{"formula": "Ba5SrTiO8", "sg": "#71", "xc": "SevenNet-l3i5+D3(BJ) (machine-learned potential)", "remark": "doubtful: the cell and its end members may not have kept one structure", "energy of mixing from Sr6TiO8 and Ba6TiO8 in the Fm-3m structure [meV/atom]": 14.89}